At the r²SCAN+rVV10 level, polar orthorhombic (Pca21) ZrO2 with In on 6.25% of the cation sites and compensating vacancies on 1.56% of the O sites ((001) film at 0% biaxial strain, one quasi-random Zr30In2O63 cell) shows a Z*(In), mean of 3.66 e, a Z*(Zr), mean of 5.34 e and a Z*(O), mean of -2.66 e.

According to LAK + defect scattering theory, ruthenium substituting for aluminum in AlIr (Pm-3m) (remark: not checked against measurements; may not be converged with the cell's size; spin-orbit coupling would change it) has a dilute-limit defect resistivity per at.% of 31.3 μΩ cm per at.%.

At the ωB97M-V//r²SCAN+rVV10 level, the reaction Ti* + MoF6(g) → [1 Mo in Ti's place, with 2 F adsorbed]* + TiF4(g) at a top Ti atom (originally bonded to 5 O) on bare anatase TiO2(101) surface (1.55 nm² supercell) (remark: not checked against measurements) shows a ΔE_conv of -2.34 eV.

At the ωB97M-V//ωB97X-D3(BJ) level, gaseous RhS⁺ (quintet, cation of: rhodium monosulfide) (remark: the triplet is spin-contaminated, so the true gap may differ much) shows a triplet energy relative to the quintet (without ZPE) of 0.20 eV.

At the ωB97M-V/SMD//B3LYP-D4 with no outer waters level, [Ge(C2O4)(OH)4]2- in aqueous media (octahedral, singlet, ligand bound by 2 carboxyl O; ligand, in any protonation state: oxalate) shows an E_HOMO of -9.848 eV, a lowest unoccupied molecular orbital (LUMO) energy (state may be diffuse) of 0.848 eV, an implicit solvation energy of -823.4 kJ/mol and a μ about the COM of 8.34 D.

At the HSE06 hybrid DFT level, an interstitial O2 molecule in a-InGaZnO of composition In:Ga:Zn = 4:2:3 (at a site beside a void where it rests at charge -1 as a superoxide ion, with O bonded to Zn at 2.10 Å, Zn at 2.17 Å, and O bonded to Zn at 2.05 Å, Zn at 2.48 Å) (remark: a learned potential made the glass; not checked against measurements, and a related check on crystals missed; one site in one model; includes a lasting rearrangement of the glass) shows a (-1/-2) double acceptor level below the conduction band of 0.25 eV.

At the rev-vdW-DF2 level, Mo/N-terminated β-Mo2N(001) with adsorbed MoO2(NH)Br2 (remark: this method missed its lab check; some starts fell apart, so it may be short-lived) shows a formation energy referenced to solid Mo and gas-phase HBr, NH3, H2O and H2 of -5.59 eV.

According to HSE06 ΔSCF, a Zn atom (bonded to 5 O at 1.91 to 2.20 Å; 1.2 Å into the amorphous InGaZnO4 from the interface) in a stack of model 2 of the amorphous SiO2/amorphous InGaZnO4 heterostructure (remark: atoms' shifts narrowly missed their lab check; one small model of the interface) has a Zn 2p BE shift (reference: mean peak position inside the amorphous InGaZnO4 film) of -0.22 eV.

According to PBEsol on HSE06 geometries, carbon substituting for oxygen adjacent to arsenic substituting for silicon in α-quartz silica (charge 0, spin 1/2, about C1 symmetry, nucleus: Si with 3 O at 1.60 to 1.63 Å and 1 C at 1.85 Å, 1.85 Å from the atom with the most spin) has a local spin population from Voronoi analysis of 0.029 electrons.

At the DD-PBE0 on r²SCAN+rVV10 geometries level, rutile TiO2 with 1 Ti replaced by Be and 1 oxygen vacancy in a supercell of 16 formula units (most stable arrangement identified, P1 cell fully relaxed at 0 GPa) (remark: not checked against measurements; the rutile cell is partly reconstructed; the rutile cell can't hold a distortion that may lower it) shows a theoretical band-gap energy of 3.4 eV.

At the ωB97M-V/SMD//B3LYP-D4 with 12 explicit outer waters and a learned potential's vibrations level, the aqueous conversion of [Ca(C2H4O7P2)(H2O)4]²⁻ (octahedral, singlet, ligand bound by 2 phosphoryl O, protonated at alcohol O) to [Ca(C2H4O7P2)(H2O)5]²⁻ (pentagonal bipyramidal, singlet, ligand bound by 2 phosphoryl O, protonated at alcohol O) (balanced by liquid water; ligand, in any protonation state: 1-hydroxyethane-1,1-diphosphonate) (remark: not checked against measurements; unsure by about 10 kJ/mol) shows a standard Gibbs free energy change at 25 °C of 4.0 kJ/mol.

According to rev-vdW-DF2, Ag_Si in IrSi(011) (Si termination, depth 1.5 Å) (b < a < c setting) (remark: this method missed its lab check on pure metals; metastable, as the impurity lies lower away from the site) has a substitutional formation energy E_form (Ag supplied by solid silver, Si removed to solid silicon) of 3.35 eV.

According to LC-ωPBE-D3(BJ)/SMD//B3LYP-D4, the aqueous oxidation of the Ge-H bond of GeH(GeH3)2-H (a cluster model of germanium) by HOCl (3 further explicit waters, etchant at 1 mol/L, one-step oxidation) (remark: this method missed its lab check) has a Gibbs free energy of the reactant complex relative to the separated reactants at 25 °C of 26.2 kJ/mol, a Gibbs energy of the transition state relative to the separated reactants (Ge-O forms, H-O forms, Ge-H breaks and O-Cl breaks, 25 °C) of 146.9 kJ/mol and a ΔG of the product complex vs. separated reactants (25 °C) of -304.3 kJ/mol.

At the harmonic transition-state theory on optB88-vdW//rev-vdW-DF2 level, SiF3(ads) → SiF2(ads) + F(ads) on Si-terminated NbSi2(10-12) (remark: the same calculation in rev-vdW-DF2 missed its lab check on barriers) shows a log10 of the rate constant of the forward reaction in s⁻¹ at 200 °C of 9.9, a log10 of the rate constant of the forward reaction in s⁻¹ at 300 °C of 10.4, a log10 of the rate constant of the forward reaction in s⁻¹ at 400 °C of 10.7 and a log10 kb (s⁻¹ per site, unit coverages) at 300 °C of 12.8.

According to B2GP-PLYP-D3(BJ)//ωB97X-D3(BJ), gaseous MnOCl (name: chlorooxomanganese) (remark: not checked against measurements) has a VIE of 10.72 eV, a vertical electron affinity EA_v of 2.68 eV, an EA (adiabatic) of 2.81 eV and a vertical photodetachment energy of the anion of 3.04 eV.

According to r2SCAN meta-GGA, a free-standing 0.78 nm thick (001) film of MoSi2 (I4/mmm) (6 atomic layers, both faces Si-terminated and cut 1.29 Å above the next Mo layer, with 9.7 O atoms/nm² adsorbed in an ordered layer on the top face, 300 K, current along [110]) (remark: not checked against measurements; partly reconstructed from the ideal cut) has a ballistic-limit G/W (chemical potential shift Δμ = -0.2 eV) of 4.34 G₀/nm, a ballistic-limit G/W (chemical potential shift Δμ = -0.1 eV) of 3.46 G₀/nm, a ballistic-limit G/W (chemical potential shift Δμ = +0.1 eV) of 2.94 G₀/nm and a ballistic-limit G/W (chemical potential shift Δμ = +0.2 eV) of 3.75 G₀/nm.